Simulation summary

At the PBEsol with the coupling to phonons level, BeCaGe [P-6m2, No. 187] shows an electronic specific heat coefficient γ of 3.82 mJ/(mol K²).